Zr5P2Se4 (C2/m)
functional: MS-B86bl
density of states within about 0.4 eV of the Fermi energy: 0.325 states/eV per atom

In4Al2N3P3 (Cm)
functional: r2SCAN+SOC
density of states within about 0.4 eV of the Fermi energy: 0.088 states/eV per atom

Pd2Ge (P31m), Sb substituting for Pd (11-fold site), 1 in 18
functional: HSE06 hybrid DFT
density of states within about 0.4 eV of the Fermi energy: 0.201 states/eV per atom

Ti8C3N4 (No. 12)
functional: r2SCAN meta-GGA
density of states within about 0.4 eV of the Fermi energy: 0.327 states/eV per atom

RuNiCu9Al (P3m1), neutral Cu vacancy (next to 3 Al, 10 Cu and 1 Ru), 36-atom cell
functional: r2SCAN+rVV10
density of states within about 0.4 eV of the Fermi energy: 0.638 states/eV per atom

Pb2CdS2Se (I4/mmm), Al substituting for Pb, 1 in 10
functional: HSEsol
density of states within about 0.4 eV of the Fermi energy: 0.163 states/eV per atom

Sr2CaRuO6 (No. 14)
functional: GAM
density of states within about 0.4 eV of the Fermi energy: 0.350 states/eV per atom
DOS spin polarization near E_F: 91.58 %
highest spin moment of any atom: 1.405 μ_B

TaRhAl2 (P4/mmm), Hf substituting for Ta, 1 in 8
functional: r2SCAN meta-GGA
density of states within about 0.4 eV of the Fermi energy: 0.301 states/eV per atom

Zr6AlTe2 (No. 157)
functional: DFT-LDA
density of states within about 0.4 eV of the Fermi energy: 0.789 states/eV per atom

Ba2IrGaN (No. 123)
functional: DFT-LDA
density of states within about 0.4 eV of the Fermi energy: 0.551 states/eV per atom

ordered Zr0.75Ti0.25Se0.25Te1.75 (No. 156), I_Te defect (site 6 of 7), 1 of 21 replaced
functional: r2SCAN+D3(BJ)
density of states within about 0.4 eV of the Fermi energy: 0.411 states/eV per atom

Mg9InGa2 (No. 123)
functional: HLE17
density of states within about 0.4 eV of the Fermi energy: 0.393 states/eV per atom

B2 YbZn, Al_Zn defect, 1 of 16 replaced
functional: r2SCAN meta-GGA
remark: doubtful
density of states within about 0.4 eV of the Fermi energy: 4.111 states/eV per atom

Nb2W2S5Te3 (P3m1), Bi substituting for Nb (site 2 of 2), 1 in 6
functional: MS-B86bl
density of states within about 0.4 eV of the Fermi energy: 0.464 states/eV per atom

Ti4InSnC2 (No. 187), V_Ti^0 defect (site 1 of 2), 32-atom supercell
functional: HISS
density of states within about 0.4 eV of the Fermi energy: 0.273 states/eV per atom

HfRh2Al5 (No. 139), Hf_Al^0 defect (13-fold site), 40-atom supercell
functional: OFR2
density of states within about 0.4 eV of the Fermi energy: 0.387 states/eV per atom